Simulation summary

CoPtNi2 [I4/mmm], Cu substituting for Co, 1 in 8 / optB88-vdW / electronic DOS in a window of about ±0.4 eV centered on the Fermi energy: 1.365 states/eV per atom / spin polarization around the Fermi energy: -53.82 % / total spin moment per cell: 24.84 Bohr magnetons / max. atomic spin moment ms: 1.801 Bohr magnetons
U2Ir2In [P4/mbm, tetragonal], Sn replacing In, on 1 of 6 sublattice sites / DFT-r2SCAN / electronic DOS in a window of about ±0.4 eV centered on the Fermi energy: 1.285 states/eV per atom / spin polarization around the Fermi energy: 46.36 % / total spin moment per cell: 20.79 Bohr magnetons / max. atomic spin moment ms: 1.796 Bohr magnetons
LaPdGaAl [R3m, rhombohedral], (11-20) face, d_slab = 6.4 Å / DFT-r2SCAN / electronic DOS in a window of about ±0.2 eV centered on the Fermi energy: 0.819 states/eV per atom
YCoSi [P4/nmm] / DFT-HSE06 / electronic DOS in a window of about ±0.2 eV centered on the Fermi energy: 0.205 states/eV per atom
PdAuSn [I4mm, tetragonal] / DFT-PBEsol / electronic DOS in a window of about ±0.2 eV centered on the Fermi energy: 0.357 states/eV per atom / average electron speed at the Fermi level: 9.173 10⁵ m/s / G_VRH: 21.68 GPa / Hill-averaged Young's modulus: 61.71 GPa / C11: 138.8 GPa / C12: 123.6 GPa
AcAt3 [P63/m], (0001) surface, 12.3 Å film / sX-LDA / computed minimum direct band gap: 2.978 eV
MgPb3S4 [R-3m, rhombohedral], neutral vacancy on the Pb sublattice (site 2 of 2), 32-atom simulation cell, with respect to the elemental phases / DFT-PBEsol / defect formation enthalpy ΔHf: 2.20 eV
K4NiPdTe4 [C2/m, monoclinic] / PET-OMat-S (machine-learned potential) / E_f: -0.75 eV per atom
Zr2CrN3 [Immm], (010) surface, 4.5 Å film / HISS / computed energy gap: 0.00 eV
C15 NbCr2, Sn replacing Nb, on 1 of 8 sublattice sites / MACE-MPA-0 (machine-learned potential) / substitution energy E_sub: 0.23 eV
LiTaCoAl [F-43m, cubic], neutral antisite Al on the Ta sublattice, periodic cell with 32 atoms / PBEsol+DMFT / long-time d-shell moment in the paramagnet (maximum over sites): 0.113 Bohr magnetons / largest unscreened (instantaneous) d-shell local moment: 1.318 Bohr magnetons
La3PdGe3 [Imm2, orthorhombic], neutral vacancy on the La sublattice (next to 5 Ge and 2 Pd), periodic cell with 35 atoms / DFT-HSE06 / electronic DOS in a window of about ±0.4 eV centered on the Fermi energy: 0.511 states/eV per atom
NbPd3Zn2 [P4/mmm, tetragonal], (110) face, d_slab = 8.0 Å / PET-OMAD-S (machine-learned potential) / surface energy: 1.78 J/m2
CuSnBiSe3 [P21/m] / DFT-HSE06 / average volume per atom: 25.9 A^3/atom
In3P2As [P-4m2, tetragonal], Fe replacing In (site 2 of 3), on 1 of 24 sublattice sites / DFT-PBEsol (remark: doubtful) / substitution energy E_sub: 1.62 eV
Ti3Zn3N [Fd-3m, cubic], In replacing Zn (6-fold site), on 1 of 12 sublattice sites / DFT-r2SCAN / a-axis lattice constant: 11.48 Å / mean dopant–neighbour distance over the 6 closest atoms: 2.596 Å / relative change in volume per atom: 2.149 %
Mn3NiSe6 [R-3, rhombohedral] / DFT-PBEsol / electronic DOS in a window of about ±0.4 eV centered on the Fermi energy: 0.681 states/eV per atom / spin polarization around the Fermi energy: -14.96 % / max. atomic spin moment ms: 2.813 Bohr magnetons / excess enthalpy over a mechanical mixture of R-3 Ni2Se3 and R-3 Mn2Se3: -14.59 meV/atom
BiSb5SeTe8 [P1, triclinic], neutral vacancy on the Te sublattice (site 8 of 8), periodic cell with 30 atoms / r²SCAN+D3(BJ) / mean radial shift ⟨Δr⟩ of the defect's first neighbours (negative if inward): -0.130 Å / maximum change in position of a host atom: 0.730 Å
MgY2HfO6 [P21/c], (010) surface, 8.5 Å film / DFT-HSE06 / ionization energy: 6.71 eV
IrAsTe [P2_1/c, monoclinic], (001) face, d_slab = 15.5 Å / LAK (remark: doubtful: it includes the strain energy of another functional's geometry) / surface energy: 0.79 J/m2
Pt3Ir2Al [Cmmm, orthorhombic] / DFT (LDA) (remark: doubtful: it includes the strain energy of another functional's geometry) / E_f: -0.27 eV per atom
FeCoNi2Pt4 [I4/mmm] / DFT-PBEsol / Poisson's ratio (Hill): 0.303 / isotropic aggregate VP: 4.978 km/s / speed of sound (shear waves, polycrystal): 2.644 km/s / Debye temperature ΘD from the average sound velocity: 373.6 K
CrPdAu2 [P4/mmm, tetragonal], neutral antisite Pd on the Au sublattice, 32-atom simulation cell, with respect to the elemental phases / DFT-PBEsol / defect formation enthalpy ΔHf: -0.23 eV
Mn3Pd12Sb [P4/mmm, tetragonal] / DFT-r2SCAN / a-axis lattice constant: 3.947 Å / unit-cell edge length c: 15.61 Å